First-principles data

crystal  functional  remark  result
cubic-phase GaN containing 10^18.74 magnesium atoms/cm³ and 10^18.68 oxygen atoms/cm³ after growth at 1400 °C with anion share 1  HSE (33% exact exchange)  -  acceptor binding energy 0.351 eV
Cu2O, doped with 10^19.6 cm⁻³ Li, grown at 990 °C with anion share 0.45 and 10^0 bar of hydrogen  VASP (PBEsol with hybrid band edges)  hydrogen from H2 or its compound with the anion, whichever gives it the lower chemical potential  acceptor binding energy 0.145 eV; log₁₀(compensating charge density/cm⁻³) 19.37; log10 dopant solubility [cm^-3] 21.20; chemical potential excess over saturation -0.402 eV